monoclinic SnSi5C2Ge4 (space group Cm) by PET-MAD-S 1.6 (machine-learned potential) -> ΔEf 0.2 eV/atom